Computed values

BiScS3 [P21/m] | r²SCAN+rVV10 | electrons per atom (filled shells, Bi 6s): 2.0 | band centre from the valence band top (filled shells, Bi 6s): -10.03 eV | electrons per atom (filled shells, Bi 6p): 2.2 | electrons per atom (filled shells, Sc 3d): 1.6 | electrons per atom (filled shells, S 3p): 4.7 | band centre from the valence band top (filled shells, S 3p): -2.30 eV
RbAuBr4 [P21/c] | r²SCAN+rVV10 | electrons per atom (filled shells, Rb 4p): 6.0 | band centre from the valence band top (filled shells, Rb 4p): -9.05 eV | electrons per atom (filled shells, Au 5d): 9.2 | band centre from the valence band top (filled shells, Au 5d): -3.68 eV | electrons per atom (filled shells, Br 4p): 5.4 | band centre from the valence band top (filled shells, Br 4p): -1.39 eV
Ag2HgGeTe2S2 [Fmm2] | r²SCAN+rVV10 | electrons per atom (filled shells, Ge 4p): 2.3 | electrons per atom (filled shells, Te 5s): 1.8 | band centre from the Fermi level (filled shells, Te 5s): -11.58 eV | electrons per atom (filled shells, Te 5p): 4.5 | band centre from the Fermi level (filled shells, Te 5p): -2.91 eV | electrons per atom (filled shells, S 3p): 4.8
Ba3Zn11 [Immm] | r²SCAN | electrons per atom (filled shells, Ba 5p): 6.0 | band centre from the Fermi level (filled shells, Ba 5p): -13.87 eV | electrons per atom (filled shells, Zn 3d): 10 | band centre from the Fermi level (filled shells, Zn 3d): -7.51 eV
Na3BiO3 [I-43m] | r²SCAN | electrons per atom (filled shells, Bi 6s): 1.4 | band centre from the valence band top (filled shells, Bi 6s): -8.15 eV | electrons per atom (filled shells, Bi 6p): 1.8 | band centre from the valence band top (filled shells, Bi 6p): -2.64 eV | electrons per atom (filled shells, O 2p): 5.2 | band centre from the valence band top (filled shells, O 2p): -1.36 eV
Fr3GaF6 [Fm-3m] | r²SCAN | electrons per atom (filled shells, Ga 4s): 0.4 | band centre from the valence band top (filled shells, Ga 4s): -4.33 eV | electrons per atom (filled shells, Ga 4p): 0.6 | band centre from the valence band top (filled shells, Ga 4p): -2.43 eV | electrons per atom (filled shells, F 2p): 5.7 | band centre from the valence band top (filled shells, F 2p): -0.96 eV
V5Rh6Ga [Immm] | r²SCAN | electrons per atom (filled shells, V 3d): 3.8 | band centre from the Fermi level (filled shells, V 3d): -2.14 eV | electrons per atom (filled shells, Rh 4d): 8.3 | band centre from the Fermi level (filled shells, Rh 4d): -3.29 eV | electrons per atom (filled shells, Ga 4s): 1.2 | band centre from the Fermi level (filled shells, Ga 4s): -7.61 eV
CsRa2Ni2F9 [R3m] | r²SCAN+U | electrons per atom (filled shells, Cs 5p): 5.9 | band centre from the valence band top (filled shells, Cs 5p): -5.01 eV | electrons per atom (filled shells, Ni 3d): 8.2 | band centre from the valence band top (filled shells, Ni 3d): -1.52 eV | electrons per atom (filled shells, F 2p): 5.8 | band centre from the valence band top (filled shells, F 2p): -2.22 eV
C18H13NO4 [P-1] | r²SCAN+rVV10 | electrons per atom (filled shells, N 2p): 3.3 | band centre from the valence band top (filled shells, N 2p): -6.62 eV
Bi3Zn2Ta3O14 [R-3m] | r²SCAN | electrons per atom (filled shells, Ta 5d): 2.3 | band centre from the valence band top (filled shells, Ta 5d): -4.13 eV | electrons per atom (filled shells, O 2p): 5.0 | band centre from the valence band top (filled shells, O 2p): -2.67 eV
Ba2Zn7In [P-4m2] | r²SCAN | electrons per atom (filled shells, In 5p): 3.3 | band centre from the Fermi level (filled shells, In 5p): -2.28 eV
Ca2Pd4AgSb3 [P-4m2] | r²SCAN | electrons per atom (filled shells, Pd 4d): 9.4 | band centre from the Fermi level (filled shells, Pd 4d): -3.22 eV | electrons per atom (filled shells, Ag 4d): 9.9 | band centre from the Fermi level (filled shells, Ag 4d): -4.71 eV | electrons per atom (filled shells, Sb 5s): 1.6 | band centre from the Fermi level (filled shells, Sb 5s): -9.90 eV
NiCu5Au4 [P4/mmm] | r²SCAN | electrons per atom (filled shells, Ni 3d): 8.9 | band centre from the Fermi level (filled shells, Ni 3d): -1.32 eV | electrons per atom (filled shells, Cu 3d): 9.8 | band centre from the Fermi level (filled shells, Cu 3d): -2.59 eV | electrons per atom (filled shells, Au 5d): 9.7 | band centre from the Fermi level (filled shells, Au 5d): -4.93 eV
MgCoSnF6 [P312] | r²SCAN+U | electrons per atom (filled shells, Co 3d): 7.1 | band centre from the valence band top (filled shells, Co 3d): -2.59 eV | electrons per atom (filled shells, Sn 5s): 1.9 | band centre from the valence band top (filled shells, Sn 5s): -3.26 eV | electrons per atom (filled shells, Sn 5p): 0.6 | band centre from the valence band top (filled shells, Sn 5p): -5.00 eV
Ta5Ge3 [I4/mcm] | r²SCAN | electrons per atom (filled shells, Ta 5d): 4.1 | band centre from the Fermi level (filled shells, Ta 5d): -2.92 eV | electrons per atom (filled shells, Ge 4s): 1.2 | band centre from the Fermi level (filled shells, Ge 4s): -10.37 eV | electrons per atom (filled shells, Ge 4p): 3.0 | band centre from the Fermi level (filled shells, Ge 4p): -4.54 eV
TiNiH3 [Cmcm] | r²SCAN | electrons per atom (filled shells, Ti 3d): 3.0 | band centre from the Fermi level (filled shells, Ti 3d): -2.86 eV | electrons per atom (filled shells, Ni 3d): 8.9 | band centre from the Fermi level (filled shells, Ni 3d): -2.41 eV | electrons per atom (filled shells, H 1s): 1.2 | band centre from the Fermi level (filled shells, H 1s): -6.94 eV
YMnCoSi2 [I-4m2] | r²SCAN | electrons per atom (filled shells, Si 3p): 3.1 | band centre from the Fermi level (filled shells, Si 3p): -3.57 eV
BaCu3Ti4O12 [Im-3] | r²SCAN+U | electrons per atom (filled shells, Ba 5p): 5.8 | band centre from the valence band top (filled shells, Ba 5p): -9.60 eV | electrons per atom (filled shells, Cu 3d): 9.2 | band centre from the valence band top (filled shells, Cu 3d): -3.26 eV | electrons per atom (filled shells, Ti 3d): 1.9 | band centre from the valence band top (filled shells, Ti 3d): -3.32 eV
ilmenite-type ZnSnO3 | r²SCAN | electrons per atom (filled shells, O 2p): 5.1 | band centre from the valence band top (filled shells, O 2p): -2.32 eV
ZnSb2O3Cl2 [Pnma] | r²SCAN+rVV10 | electrons per atom (filled shells, O 2p): 5.1 | band centre from the valence band top (filled shells, O 2p): -2.89 eV | electrons per atom (filled shells, Cl 3p): 5.6 | band centre from the valence band top (filled shells, Cl 3p): -1.64 eV
KBi3O4Cl2 [Amm2] | r²SCAN | electrons per atom (filled shells, O 2p): 5.0 | band centre from the valence band top (filled shells, O 2p): -2.06 eV | electrons per atom (filled shells, Cl 3p): 5.7 | band centre from the valence band top (filled shells, Cl 3p): -1.41 eV
Y5Co2Al [I4/mcm] | r²SCAN | electrons per atom (filled shells, Y 4d): 2.1 | band centre from the Fermi level (filled shells, Y 4d): -1.59 eV | electrons per atom (filled shells, Co 3d): 7.8 | band centre from the Fermi level (filled shells, Co 3d): -2.05 eV | electrons per atom (filled shells, Al 3p): 2.7 | band centre from the Fermi level (filled shells, Al 3p): -1.57 eV
NdRhSi2 [Cmcm] | r²SCAN | electrons per atom (filled shells, Nd 5d): 2.3 | band centre from the Fermi level (filled shells, Nd 5d): -2.49 eV | electrons per atom (filled shells, Rh 4d): 8.4 | band centre from the Fermi level (filled shells, Rh 4d): -3.15 eV | electrons per atom (filled shells, Si 3p): 2.7 | band centre from the Fermi level (filled shells, Si 3p): -3.32 eV
LaNi4Sn12 [Im-3] | r²SCAN | electrons per atom (filled shells, Sn 5s): 1.5 | band centre from the Fermi level (filled shells, Sn 5s): -7.09 eV | electrons per atom (filled shells, Sn 5p): 2.5 | band centre from the Fermi level (filled shells, Sn 5p): -2.97 eV